First-principles data

* amorphous InGaZnO4 of low density (4.75 g/cm³), O atom (bonded to 2 In and 2 Zn; 2.98 Å from the defect) at an O vacancy holding two H (charge +2; as one H on metal and a hydroxyl; the missing O was bonded to 2 In, 1 Ga and 1 Zn; nearest metals Ga at 1.9 Å, In at 2.2 Å, In at 2.6 Å, Zn at 2.6 Å and Zn at 3.5 Å): r²SCAN (remark: such values missed their lab check; a learned potential made the glass) ¹⁷O C_Q -2.23 MHz, quadrupole asymmetry parameter η 0.56